{"compound": "wurtzite aluminum nitride", "space_group": "No. 186", "system": "aluminum-site palladium (PdAl), charge +1, spin 1, about C3v symmetry, nucleus: Al with 4 N at 1.87 to 1.89 Å, 3.18 Å from the atom with the most spin, mean of 6 alike", "method": "HSE06 hybrid DFT", "remark": "the isotropic part lacks core polarization", "smallest-magnitude principal value of the ²⁷Al hyperfine tensor [MHz]": 0.12, "intermediate-magnitude principal value of the ²⁷Al hyperfine tensor [MHz]": -1.95, "largest-magnitude principal value of the ²⁷Al hyperfine tensor [MHz]": -2.43}
{"compound": "α-Al2O3", "space_group": "R-3c", "system": "Ca on Al's site next to a vacancy of O, charge +2, spin 1/2, about C1 symmetry, nucleus: Al with 6 O at 1.85 to 1.95 Å, 1.94 Å from the atom with the most spin", "method": "HSE06 hybrid DFT", "remark": "the isotropic part lacks core polarization", "smallest-magnitude principal value of the ²⁷Al hyperfine tensor [MHz]": -14.0, "intermediate-magnitude principal value of the ²⁷Al hyperfine tensor [MHz]": -17.1, "largest-magnitude principal value of the ²⁷Al hyperfine tensor [MHz]": -17.3}